| Compound | Symmetry | Method | Result |
|---|---|---|---|
| Ga-1212 (Sr2YCu2GaO7) | - | DFT (r2SCAN) | average Sr Bader charge 1.61 e; average Y Bader charge 2.23 e; average Cu Bader charge 1.08 e; average Ga Bader charge 1.84 e; average O Bader charge -1.35 e |
| HfIrPtCu | Pmmm | DFT (r2SCAN) | bare Drude plasma energy 3.28 eV; lowest bare plasma energy over all polarisations 3.07 eV; lowest bulk plasmon energy 14.25 eV; solar energy absorption of an opaque layer 44 %; visible light transmittance of a 10 nm film 12 %; bandwidth of hyperbolic dispersion 0.00 eV |
| monoclinic CaNi3ZnAl | P2/m | DFT (r2SCAN) | lightness in the CIE L*a*b* color space 81; CIELAB a* (+ red, − green) -1; b* 4; C* 4 |
| Au4InSnBi2 | Imma | DFT (r2SCAN) | mean Bader atomic volume of gold 25.9 Å³; mean Bader atomic volume of indium 19.1 Å³; mean Bader atomic volume of tin 20.3 Å³; mean Bader atomic volume of bismuth 25.1 Å³ |
| monoclinic K2ZrBr2Cl4 | C2/m | r2SCAN+rVV10 | splitting of the top two valence bands 0.00 eV |
| Rb2NaNpF6 | C2/m | r2SCAN+U | net spin moment 0.40 μB/atom |
| triclinic C16H14Cl2Mo2N6O5 | P-1 | r2SCAN+rVV10 | formation energy relative to the convex hull 232 meV per atom; energy of cohesion 5.12 eV per atom; density 2.01 g/cc |
| monoclinic Sr6Pd3Zn | P21/m | DFT (r2SCAN) | minimum Pd–Zn interatomic distance 2.59 Å; minimum Pd–Pd interatomic distance 2.85 Å; minimum Sr–Pd interatomic distance 3.00 Å |
| cubic PdCr2Se4 | Fd-3m | hybrid DFT (HSE06) | calculated bandgap energy 0.00 eV |
| KCaTiBr6 | C2/c | r2SCAN+U+rVV10 | net spin moment 0.11 μB/atom |
| monoclinic Cs3YNp2Se6 | C2/m | r2SCAN+rVV10 | minimum Y–Se interatomic distance 2.90 Å; minimum Np–Se interatomic distance 2.96 Å; minimum Cs–Se interatomic distance 3.57 Å |
| trigonal SnSb2Te3 | P-3m1 | r2SCAN+rVV10 | average Sn Bader charge 0.70 e; average Sb Bader charge 0.33 e; average Te Bader charge -0.46 e |
| Ag2BiV3S6 | P-62m | DFT (r2SCAN) | second-order elastic constant C11 134 GPa; second-order elastic constant C12 21.2 GPa; second-order elastic constant C13 38.6 GPa; second-order elastic constant C33 131 GPa; second-order elastic constant C44 21.5 GPa |
| La2RuAuC | P4/mmm | DFT (r2SCAN) | imaginary part of the dielectric constant due to interband transitions at 0.5 eV 7.9; imaginary part of the dielectric constant due to interband transitions at 0.75 eV 12; imaginary part of the dielectric constant due to interband transitions at 1 eV 20; imaginary part of the dielectric constant due to interband transitions at 1.25 eV 28; imaginary part of the dielectric constant due to interband transitions at 1.5 eV 28; imaginary part of the dielectric constant due to interband transitions at 2 eV 17 |
| orthorhombic CeTeCl | Pnma | r2SCAN+rVV10 | cerium 5d occupation number per atom 1.7; cerium 4f occupation number per atom 1.2; centre of gravity of the occupied Ce 4f states with respect to the top of the valence band -0.21 eV; tellurium 5s occupation number per atom 1.7; centre of gravity of the occupied Te 5s states with respect to the top of the valence band -10.38 eV; tellurium 5p occupation number per atom 4.5 |
| monoclinic C16H17NO4SZn | P21 | r2SCAN+rVV10 | average N Bader charge -1.31 e; average H Bader charge 0.07 e; average Zn Bader charge 1.38 e; average C Bader charge 0.17 e; average O Bader charge -1.28 e; average S Bader charge 1.27 e |
| monoclinic W2(PO4)3 | P21/c | r2SCAN+U | largest local spin moment inside an integration sphere 0.95 Bohr magnetons; min E(other magnetic orders) − min E(altermagnetic orders) -1.7 meV per magnetic atom |
| cubic ScRhCuSn | F-43m | DFT (r2SCAN) | E_f -0.61 eV per atom |
| monoclinic TiMn2P12 | C2/c | DFT (r2SCAN) | density of states at the Fermi level 0.12 per eV per atom |
| triclinic SrVMoO6 | P1 | r2SCAN+U | volume 13.6 Å3/atom |
| tetragonal LaRhPtSn2 | P4/nmm | DFT (r2SCAN) | plasma frequency 3.61 eV; root-mean-square Fermi velocity 5.02 ×10⁵ m/s; bulk resistivity × electron mean free path 19.6 ×10⁻¹⁶ Ω m²; plasma frequency along the direction where it is lowest 1.84 eV; ωp,max 4.23 eV; ρλ along the most favorable axis 14.3 ×10⁻¹⁶ Ω m² |
| tetragonal La2Pd4GaSn3 | P-4m2 | DFT (r2SCAN) | ε1 at 633 nm -5.9; Im(ε) at 633 nm 13 |
| orthorhombic BaSrAgIn | Amm2 | DFT (r2SCAN) | mean Bader atomic volume of barium 34.2 Å³; mean Bader atomic volume of strontium 25.4 Å³; mean Bader atomic volume of silver 41.2 Å³; mean Bader atomic volume of indium 46.7 Å³ |
| monoclinic H2TeO4 | P21/c | r2SCAN+rVV10 | electron mass 13° off the c-axis 0.54 m0; effective electron mass in the b direction 0.59 m0; electron eff. mass (13° off the (100) normal) 0.64 m0 |